First-principles data

Q: What does HSEsol give for orthorhombic InGaS<sub>3</sub> [Cmc2<sub>1</sub>]?
A: The E<sub>onset</sub> (α = 10 μm⁻¹) is 3.606 eV, the reflectivity R(λ = 589 nm) is 19.98 %, the n at 589 nm is 2.616, the imaginary part of the refractive index at 589 nm is 0.000, the n at 193 nm is 2.795 and the imaginary part of the refractive index at 193 nm is 1.692.

Task: estimate the r2SCAN result for orthorhombic La<sub>2</sub>GaSi<sub>3</sub> [Fmmm].
Answer: lattice parameter a 8.283 Å, lattice parameter b 8.892 Å and unit cell dimension c 14.40 Å